First-principles data

formula  symmetry  functional  remark  energy relative to the composition-weighted average of Li2TeF6 and Na2TeF6 in their P312 forms [meV/atom]
NaLiTeF6  P312  HSE06 hybrid DFT  doubtful: it includes the strain energy of another functional's geometry  31.68